We ran GFN1-xTB (tight binding) on ordered Si0.5Ge0.5C in P3m1, #156 and found that its mean electron effective mass is 0.78 electron masses.
We ran DFT (PBEsol) on Br5CrCs2O in I4mm, #107 and found that its net magnetic moment is 0.11 μB per atom.
We ran hybrid DFT (HSE06) on Ga2Mn2SiY2 in C2/m, #12 (remark: doubtful: it includes the strain energy of another functional's geometry) and found that its formation energy is 0.19 eV per atom.
We ran SevenNet-0+D3(BJ) (machine-learned potential) on F2O6Sb2Zr in P-3m1, #164 and found that its bulk modulus is 48 GPa.
We ran AM05 on HfTi2C in Cmmm and found that its density of states within about 0.2 eV of the Fermi level is 0.791 states/eV per atom and its mean Fermi velocity is 2.850 10⁵ m/s.
In experiments on Ge2Pd2U (I4/mmm), a = 4.2, c = 10.23 Å (ThCr2Si2 type). When Ge2Pd2U in I4/mmm, #139 is calculated with DFT (PBEsol) (remark: not the ground state), the density is 11.28 g/cm³, the mean distance to the nearest neighbour is 2.579 Å, the lattice constant a is 4.097 Å, the lattice constant c is 10.45 Å and the mean distance from the Pd site to its 4 nearest neighbours is 2.492 Å.
We ran DFT (PBEsol) on Co2Cu3Mo in P-6m2, #187 (at the lattice parameters of MoRu3Co2) and found that its density of states within about 0.2 eV of the Fermi level is 1.010 states/eV per atom, its spin polarisation near the Fermi level is -49.01 % and its largest spin moment on one atom is 1.718 μB.
When NbPt in Pmma is calculated with SevenNet-0 (machine-learned potential), the volume is 16.7 Å³ per atom.